DFT results

Task: estimate the PBEsol result for orthorhombic silver copper sulfide (#63) (+0.75% biaxial strain in the (100) plane).
Answer: distance from Ag to its farthest first-shell neighbor 2.416 Å

Q: What does PET-OMat-S (machine-learned potential) give for ZrNbCu2 (Pmma)?
A: The atomic volume is 16.4 Å^3/atom.